At the r2SCAN level, the 99Ru Mössbauer resonance in La₆Ru₂Rh intermetallic (C2/m, monoclinic) shows an isomer shift against Ru metal (Ru) of 0.33 mm/s, a quadrupole coupling (Ru) of -0.43 mm/s, a field gradient Vzz (Ru) of -5.55 ×10²¹ V/m² and a field gradient's asymmetry (Ru) of 0.10.